Computed values

Formula, Case, Method, "Mean O–C distance (2 C neighbours) at the defect O with the shorter distance to its nearest C, 96-site cell, 1 k-point [angstrom]", "Mean distance from O to 3 C neighbours for the defect's O with the longer distance to its nearest C, 96-site cell, one k-point [angstrom]", Total spin moment m_spin [μ_B]
diamond (carbon), "oxygen at a substitutional site paired with oxygen at a substitutional site, Cs geometry, charge q = +1", DFT (r2SCAN), 1.408, 1.520, 1